Ta4Ru2C3N3 [P-62m] (+3% biaxial strain in the (10-10) plane) was studied in PET-OMAD-S (machine-learned potential), where its V/N equals 10.9 A^3/atom.
Within PW91, alpha-calcium hydride is found to have a ΔEf of -0.69 eV/atom. Measurements on it find a formation enthalpy of -186 kJ/mol (298 K, standard heat of formation).
ordered Si0.5Ge0.5 [Imm2] was studied in DFT-LDA, where its polycrystalline transverse sound velocity equals 3.907 km/s and its elastic-constant Debye temperature TD equals 468.8 K.
Within DFT (r2SCAN), TiNbRu4Al2 [R-3m] ((0001) plane strained biaxially by -1%) is found to have a N(E) within ~0.2 eV of EF of 0.526 states/eV per atom, an E(ε) − E(0) of 3.538 meV/atom and an average in-plane normal stress (+ tensile, − compressive) of -4.151 GPa.